Simulation summary

Task: estimate the GLLB-SC result for ordered In0.5Al0.5N (P3m1) (uniaxial [1-100] strain of +1.5%).
Answer: hole mass (harmonic mean over directions) 0.507 m_e

Task: estimate the DFT-PBEsol result for ordered CdS0.5Se0.5 (P3m1) (uniaxial [11-20] strain of +1.5%, laterally clamped).
Answer: hole mass (harmonic mean over directions) 0.224 m_e, energy relative to the unstrained cell 1.219 meV/atom and uniaxial stress, positive in tension 1.172 GPa